Calculated properties

- bare TiN(100), Se atom (bonded to 2 H, and to Ti of the surface) of intact adsorbed H2Se, coverage 0.86 per nm²: r2SCAN ΔSCF on r2SCAN+rVV10 geometries (remark: its lab check passed, but had no case like this; its calibration, in a metal, may not carry over) BE(Se 3d5/2) relative to the Fermi edge with single-line experimental calibration 56.91 eV